{"compound": "Al(acac)(CH3)2 adsorbed on Mo(110)", "system": "acac: acetylacetonate", "method": "rev-vdW-DF2", "remark": "this method missed its lab check on binding energies; some starts fell apart, so it may be short-lived", "G_ads (harmonic), 10 Pa, 200 °C [eV]": -1.47, "G_ads (harmonic), 10 Pa, 300 °C [eV]": -1.13, "G_ads (harmonic), 10 Pa, 400 °C [eV]": -0.80}
{"compound": "MoOBr4 adsorbed on the (110) facet of tetragonal-phase MoSi2 terminated by molybdenum and silicon", "method": "optB88-vdW//rev-vdW-DF2", "remark": "the same calculation in rev-vdW-DF2 missed its lab check on binding energies", "G_ads (harmonic), 10 Pa, 200 °C [eV]": -4.10, "G_ads (harmonic), 10 Pa, 300 °C [eV]": -3.82, "G_ads (harmonic), 10 Pa, 400 °C [eV]": -3.54}
{"compound": "Ir(111) with adsorbed AlH3", "method": "RPBE//rev-vdW-DF2", "remark": "the same calculation in rev-vdW-DF2 missed its lab check on binding energies; a bond is so stretched that an adsorbate may be little more than its pieces", "G_ads (harmonic), 10 Pa, 200 °C [eV]": -2.39, "G_ads (harmonic), 10 Pa, 300 °C [eV]": -2.15, "G_ads (harmonic), 10 Pa, 400 °C [eV]": -1.91}
{"compound": "CO adsorbed on the Si-terminated TaSi2(10-12) surface", "method": "optB88-vdW//rev-vdW-DF2", "remark": "the same calculation in rev-vdW-DF2 missed its lab check on binding energies", "G_ads (harmonic), 10 Pa, 200 °C [eV]": -0.24, "G_ads (harmonic), 10 Pa, 300 °C [eV]": -0.01, "G_ads (harmonic), 10 Pa, 400 °C [eV]": 0.22}
{"compound": "TiBr3 adsorbed on Al-terminated γ-TiAl(110)", "method": "r²SCAN+rVV10//rev-vdW-DF2", "remark": "the same calculation in rev-vdW-DF2 missed its lab check on binding energies; the energy of spin polarization is rev-vdW-DF2's; the slab's lower magnetic state isn't used", "G_ads (harmonic), 10 Pa, 200 °C [eV]": -1.38, "G_ads (harmonic), 10 Pa, 300 °C [eV]": -1.11, "G_ads (harmonic), 10 Pa, 400 °C [eV]": -0.83}
{"compound": "C6H6 adsorbed on the Si-terminated Mo5Si3(110) surface", "method": "rev-vdW-DF2", "remark": "this method missed its lab check on binding energies", "G_ads (harmonic), 10 Pa, 200 °C [eV]": 0.74, "G_ads (harmonic), 10 Pa, 300 °C [eV]": 1.01, "G_ads (harmonic), 10 Pa, 400 °C [eV]": 1.28}
{"compound": "Ni(111) with adsorbed Zn(C2H5)2", "method": "rev-vdW-DF2", "remark": "this method missed its lab check on binding energies; some starts fell apart, so it may be short-lived", "G_ads (harmonic), 10 Pa, 200 °C [eV]": 0.07, "G_ads (harmonic), 10 Pa, 300 °C [eV]": 0.33, "G_ads (harmonic), 10 Pa, 400 °C [eV]": 0.58}
{"compound": "SiH2F2 adsorbed on CoSi(100) exposing both Co and Si atoms", "method": "rev-vdW-DF2", "remark": "this method missed its lab check on binding energies; some starts fell apart, so it may be short-lived", "G_ads (harmonic), 10 Pa, 200 °C [eV]": -0.01, "G_ads (harmonic), 10 Pa, 300 °C [eV]": 0.23, "G_ads (harmonic), 10 Pa, 400 °C [eV]": 0.47}
{"compound": "HMe-amd adsorbed on Al/Sc-terminated Al3Sc(111)", "system": "HMe-amd: N,N'-dimethylacetamidine", "method": "r²SCAN+rVV10//rev-vdW-DF2", "remark": "the same calculation in rev-vdW-DF2 missed its lab check on binding energies", "G_ads (harmonic), 10 Pa, 200 °C [eV]": -0.32, "G_ads (harmonic), 10 Pa, 300 °C [eV]": 0.00, "G_ads (harmonic), 10 Pa, 400 °C [eV]": 0.31}
{"compound": "Ru(dmbd)(CO)3 adsorbed on Ru(0001)", "system": "dmbd: 2,3-dimethylbutadiene", "method": "optB88-vdW//rev-vdW-DF2", "remark": "the same calculation in rev-vdW-DF2 missed its lab check on binding energies; a ligand is bound by another atom than usual; some starts fell apart, so it may be short-lived", "G_ads (harmonic), 10 Pa, 200 °C [eV]": -2.10, "G_ads (harmonic), 10 Pa, 300 °C [eV]": -1.77, "G_ads (harmonic), 10 Pa, 400 °C [eV]": -1.44}
{"compound": "W(110) with adsorbed WO2I2", "method": "r²SCAN+rVV10//rev-vdW-DF2", "remark": "the same calculation in rev-vdW-DF2 missed its lab check on binding energies; some starts fell apart, so it may be short-lived", "G_ads (harmonic), 10 Pa, 200 °C [eV]": -4.56, "G_ads (harmonic), 10 Pa, 300 °C [eV]": -4.26, "G_ads (harmonic), 10 Pa, 400 °C [eV]": -3.97}
{"compound": "CH2NH adsorbed on Si-terminated ZrSi2(021) (axes c < a < b)", "method": "rev-vdW-DF2", "remark": "this method missed its lab check on binding energies", "G_ads (harmonic), 10 Pa, 200 °C [eV]": -0.58, "G_ads (harmonic), 10 Pa, 300 °C [eV]": -0.30, "G_ads (harmonic), 10 Pa, 400 °C [eV]": -0.03}
{"compound": "vtms adsorbed on Al-terminated θ-CuAl2(001)", "system": "vtms: vinyltrimethylsilane, SiC5H12", "method": "r²SCAN+rVV10//rev-vdW-DF2", "remark": "the same calculation in rev-vdW-DF2 missed its lab check on binding energies", "G_ads (harmonic), 10 Pa, 200 °C [eV]": -0.33, "G_ads (harmonic), 10 Pa, 300 °C [eV]": -0.04, "G_ads (harmonic), 10 Pa, 400 °C [eV]": 0.24}
{"compound": "Ir(EtCp)(cod) adsorbed on Si-terminated IrSi(011) (axes b < a < c)", "system": "cod: 1,5-cyclooctadiene", "method": "r²SCAN+rVV10//rev-vdW-DF2", "remark": "the same calculation in rev-vdW-DF2 missed its lab check on binding energies", "G_ads (harmonic), 10 Pa, 200 °C [eV]": -0.17, "G_ads (harmonic), 10 Pa, 300 °C [eV]": 0.13, "G_ads (harmonic), 10 Pa, 400 °C [eV]": 0.43}
{"compound": "SiHBr3 on Si-terminated tetragonal WSi2(112)", "method": "optB88-vdW//rev-vdW-DF2", "remark": "the same calculation in rev-vdW-DF2 missed its lab check on binding energies", "G_ads (harmonic), 10 Pa, 200 °C [eV]": 0.67, "G_ads (harmonic), 10 Pa, 300 °C [eV]": 0.92, "G_ads (harmonic), 10 Pa, 400 °C [eV]": 1.17}
{"compound": "EtCpH adsorbed on Ni/Si-terminated NiSi(010) (axes b < a < c)", "system": "EtCpH: 1-ethylcyclopentadiene", "method": "RPBE//rev-vdW-DF2", "remark": "the same calculation in rev-vdW-DF2 missed its lab check on binding energies", "G_ads (harmonic), 10 Pa, 200 °C [eV]": 0.63, "G_ads (harmonic), 10 Pa, 300 °C [eV]": 0.94, "G_ads (harmonic), 10 Pa, 400 °C [eV]": 1.24}
{"compound": "HN(CH3)2 adsorbed on Ti5Si3(0001) exposing both Si and Ti atoms", "method": "RPBE//rev-vdW-DF2", "remark": "the same calculation in rev-vdW-DF2 missed its lab check on binding energies; the program warned about an electronic state", "G_ads (harmonic), 10 Pa, 200 °C [eV]": 0.62, "G_ads (harmonic), 10 Pa, 300 °C [eV]": 0.88, "G_ads (harmonic), 10 Pa, 400 °C [eV]": 1.13}
{"compound": "Rh(211) with adsorbed BHCl2", "method": "rev-vdW-DF2", "remark": "this method missed its lab check on binding energies; some starts fell apart, so it may be short-lived", "G_ads (harmonic), 10 Pa, 200 °C [eV]": -0.82, "G_ads (harmonic), 10 Pa, 300 °C [eV]": -0.56, "G_ads (harmonic), 10 Pa, 400 °C [eV]": -0.31}
{"compound": "SiClF3 adsorbed on the Si-terminated Mo3Si(110) surface", "method": "rev-vdW-DF2", "remark": "this method missed its lab check on binding energies", "G_ads (harmonic), 10 Pa, 200 °C [eV]": 0.88, "G_ads (harmonic), 10 Pa, 300 °C [eV]": 1.11, "G_ads (harmonic), 10 Pa, 400 °C [eV]": 1.33}
{"compound": "CO adsorbed on RhAl(110) exposing both Al and Rh atoms", "method": "RPBE//rev-vdW-DF2", "remark": "the same calculation in rev-vdW-DF2 missed its lab check on binding energies", "G_ads (harmonic), 10 Pa, 200 °C [eV]": -0.37, "G_ads (harmonic), 10 Pa, 300 °C [eV]": -0.15, "G_ads (harmonic), 10 Pa, 400 °C [eV]": 0.08}
{"compound": "CO2 adsorbed on the Al-terminated Al3Ta(110) surface", "method": "rev-vdW-DF2", "remark": "this method missed its lab check on binding energies", "G_ads (harmonic), 10 Pa, 200 °C [eV]": 0.20, "G_ads (harmonic), 10 Pa, 300 °C [eV]": 0.45, "G_ads (harmonic), 10 Pa, 400 °C [eV]": 0.69}
{"compound": "cyclo[CH2CH2CH2CHCH] adsorbed on Ni-terminated δ-Ni2Si(100) (axes b < a < c)", "method": "RPBE//rev-vdW-DF2", "remark": "the same calculation in rev-vdW-DF2 missed its lab check on binding energies", "G_ads (harmonic), 10 Pa, 200 °C [eV]": 0.79, "G_ads (harmonic), 10 Pa, 300 °C [eV]": 1.06, "G_ads (harmonic), 10 Pa, 400 °C [eV]": 1.33}
{"compound": "CH3Cl adsorbed on the Al-terminated Al3Ti(110) surface", "method": "r²SCAN+rVV10//rev-vdW-DF2", "remark": "the same calculation in rev-vdW-DF2 missed its lab check on binding energies", "G_ads (harmonic), 10 Pa, 200 °C [eV]": 0.70, "G_ads (harmonic), 10 Pa, 300 °C [eV]": 0.90, "G_ads (harmonic), 10 Pa, 400 °C [eV]": 1.09}
{"compound": "Al(C2H5)Cl2 adsorbed on CoAl(110) exposing both Al and Co atoms", "method": "optB88-vdW//rev-vdW-DF2", "remark": "the same calculation in rev-vdW-DF2 missed its lab check on binding energies; some starts fell apart, so it may be short-lived", "G_ads (harmonic), 10 Pa, 200 °C [eV]": -0.55, "G_ads (harmonic), 10 Pa, 300 °C [eV]": -0.29, "G_ads (harmonic), 10 Pa, 400 °C [eV]": -0.03}
{"compound": "C2H4 adsorbed on Al-terminated RuAl(100)", "method": "optB88-vdW//rev-vdW-DF2", "remark": "the same calculation in rev-vdW-DF2 missed its lab check on binding energies", "G_ads (harmonic), 10 Pa, 200 °C [eV]": 0.17, "G_ads (harmonic), 10 Pa, 300 °C [eV]": 0.42, "G_ads (harmonic), 10 Pa, 400 °C [eV]": 0.66}
{"compound": "CO adsorbed on the Si-terminated CoSi2(111) surface", "method": "rev-vdW-DF2", "remark": "this method missed its lab check on binding energies", "G_ads (harmonic), 10 Pa, 200 °C [eV]": -0.35, "G_ads (harmonic), 10 Pa, 300 °C [eV]": -0.12, "G_ads (harmonic), 10 Pa, 400 °C [eV]": 0.12}
{"compound": "HCN on the silicon-terminated (021) surface of C49-phase TiSi2 (lattice parameters a < c < b)", "method": "r²SCAN+rVV10//rev-vdW-DF2", "remark": "the same calculation in rev-vdW-DF2 missed its lab check on binding energies", "G_ads (harmonic), 10 Pa, 200 °C [eV]": -0.74, "G_ads (harmonic), 10 Pa, 300 °C [eV]": -0.48, "G_ads (harmonic), 10 Pa, 400 °C [eV]": -0.22}
{"compound": "PtF4 adsorbed on Si-terminated PtSi(011) (axes b < a < c)", "method": "r²SCAN+rVV10//rev-vdW-DF2", "remark": "the same calculation in rev-vdW-DF2 missed its lab check on binding energies", "G_ads (harmonic), 10 Pa, 200 °C [eV]": -4.88, "G_ads (harmonic), 10 Pa, 300 °C [eV]": -4.62, "G_ads (harmonic), 10 Pa, 400 °C [eV]": -4.36}